According to rev-vdW-DF2, an Ag_Zn center (site 1 of 2) in tetragonal ZnPb2O3 (space group P4mm) (site fraction 1/4) (remark: doubtful) has a theoretical largest eigenvalue gap in the neighborhood of the Fermi level of 0.259 eV. According to PET-OMAD-S (machine-learned potential), a (111)-oriented surface of cubic In2Pt (space group Fm-3m) (14.7 Å slab) has a γ_surf of 0.83 J/m2.